DFT results

When Al on Ga's site next to Li on Ga's site in wurtzite GaN (P63mc) (charge 0, spin 1, about C1 symmetry, nucleus: Ga with 4 N at 1.92 to 1.96 Å, 1.96 Å from the atom with the most spin) is calculated with hybrid DFT (HSE06) (remark: the isotropic part lacks core polarization), the ⁶⁹Ga isotropic hyperfine coupling is -46.8 MHz and the dipolar hyperfine coupling T(⁶⁹Ga) (A∥ = A_iso + 2T) is 1.14 MHz.